First-principles data

Calculations on AgInSe₄Si (#82) with HSE yield a heat of formation of -0.54 eV per atom.

With r²SCAN-L, we obtain for ReTe2 (P-6m2) (remark: doubtful: it includes the strain energy of another functional's geometry) a heat of formation of 0.14 eV per atom.